DFT results

Formula	Space group	Case	Theory	Remark	Result	experiment
W2VGeSi5	Cm	-	DFT (PBEsol)	doubtful: it includes the strain energy of another functional's geometry	formation energy from the elements -0.40 eV atom⁻¹	-
TaW₆	I4/mmm, No. 139	-	GFN1-xTB (tight binding)	-	bulk elastic modulus 303 GPa	-
ordered Ge₀.₂Si₀.₈C	Cm, No. 8	-	DFT (r2SCAN)	doubtful	CBM effective mass 0.30 m0	-
ordered Ga₀.₇₅Al₀.₂₅P₀.₂₅As₀.₇₅	Cm, No. 8	-	GLLB-SC	-	CBM effective mass 0.10 m0	-
Co₂ZnAs	Fm-3m, No. 225	-	DFT (PBE)	-	atomic volume 12.2 Å^3/atom	-
ordered Sc₀.₅In₀.₅N	P4/mmm, No. 123	-	DFT (PBEsol)	-	atomic volume 11.9 Å^3/atom	-
ordered In₀.₅Al₀.₅Sb	R3m, No. 160	[11-20]–[0001] shear strain: +2.25%	PBE+D3	-	minimum optical phonon frequency ω_min at the Γ point (imaginary modes negative) 39.08 cm-1	-
Na₂ClF	P4/mmm, No. 123	-	AM05	-	atomic volume 18.5 Å^3/atom	-
rutile GeO₂	P4₂/mnm, No. 136	under uniaxial strain of +0.8% in the [100] direction	rigid-ion Morse (force field)	-	energy difference ΔE with respect to the unstrained lattice 0.623 meV atom⁻¹; uniaxial stress (tension positive) 2.649 GPa	-
Ti₆AgAu	I4/mmm, No. 139	-	vdW-DF-C09	-	density of electronic states g(E) within roughly 0.4 eV on either side of the Fermi level 1.558 states/eV per atom; maximum atom-resolved spin moment 0.001 μB	-
YAlN2	I41/amd	-	GLLB-SC	-	calculated energy gap 2.97 eV	-
wurtzite CuI	-	-	AM05	-	calculated min. direct gap 1.253 eV	CuI (F-43m): band gap = 3.0 eV (approximate)
CdTiPAs	R3m	-	hybrid DFT (HSE06)	-	calculated min. direct gap 1.794 eV	-
In₂AlP₃	P3m1, No. 156	-	DFT (PBEsol)	-	atomic volume 23.7 Å^3/atom	-
LuGaAl2O6	R3	-	MACE-MPA-0 (machine-learned potential)	-	single-crystal elastic constant C44 89.31 GPa; Poisson's ratio (Voigt–Reuss–Hill average) 0.282; polycrystalline longitudinal sound velocity 6.833 km s⁻¹; transverse acoustic velocity v_T in polycrystalline form 3.764 km s⁻¹; elastic Debye temperature θ_D 579.8 K	-
Ca₂ZrSnO₆	P4/mmm, No. 123	-	rigid-ion Morse (force field)	-	atomic volume 13.5 Å^3/atom	-